DFT results

Compound; Case; Functional; Remark; per-cell infrared absorption intensity for light polarized normal to the surface [km/mol]
OH-terminated α-cristobalite SiO2(101) with 4.9 single Si-OH groups per nm²; "band of the O-H stretch of OH bonded to Si (the higher in wavenumber of 2 such; one mode per cell) at the reacting site after the step O-SiMe3* + Si2Cl6 → O-Si(SiCl3)Cl2* + SiMe3Cl (earlier: SiMe3(NMe2) binds at O-H and loses NMe2 as HNMe2; SiCl3 = trichlorosilyl), A_cell = 1.6 nm²"; rev-vdW-DF2; "not checked against measurements; the product may have lower forms"; 40